DFT results

Calculations on the reaction RhCl(CO)2* + H* → Rh(CO)2* + HCl* on Al/Rh-terminated RhAl(110) precovered with 11.9 H per nm² (1.01 nm² cell) with rev-vdW-DF2 yield a d(Rh–Cl) at the transition state for the bond being cleaved of 2.62 angstrom, a Cl-H separation at the saddle point for the nascent bond of 1.77 angstrom, an imaginary frequency of the transition state (magnitude, rigid slab) of 558 cm-1, a q_Bader(ads) at the TS of -1.09 e and an E_ZPE(TS) − E_ZPE(IS) of -0.06 eV.